{"compound": "ordered Zn0.25Cd0.75S", "space_group": "Amm2, No. 38", "system": "Imm2 order", "method": "DFT-PBEsol", "remark": "doubtful: it includes the strain energy of another functional's geometry", "energy relative to the P-43m order [meV/atom]": 10.12}
{"compound": "Sn3SiC4", "space_group": "Amm2", "system": "Imm2 order", "method": "DFT-PBEsol", "remark": "doubtful: it includes the strain energy of another functional's geometry", "energy relative to the P-43m order [meV/atom]": 33.23}